{"compound": "cubic ZnIn2S4", "space_group": "Fd-3m", "system": "electrons", "method": "r2SCAN with spin–orbit coupling", "peak τ-scaled power factor σS²/τ at 300 K [×10¹⁰ W/(m K² s)]": 7.8, "peak τ-scaled power factor σS²/τ at 600 K [×10¹⁰ W/(m K² s)]": 25, "peak τ-scaled power factor σS²/τ at 900 K [×10¹⁰ W/(m K² s)]": 47}